First-principles data

Within r2SCAN+D4, C5N3Cl3 (space group Cmcm, #63) is found to have a calculated band gap of 3.41 eV.
Within DD-r2SCANH with spin-orbit coupling, AgAuS (space group Cmcm) is found to have a calculated band gap of 1.03 eV.
PdNa2Se2 (space group Cmc21, #36) was studied in r2SCAN+rVV10, where its calculated band gap equals 0.90 eV.
Within hybrid DFT (HSE06), RuAsPo (space group P21/c, #14) is found to have a calculated band gap of 1.08 eV.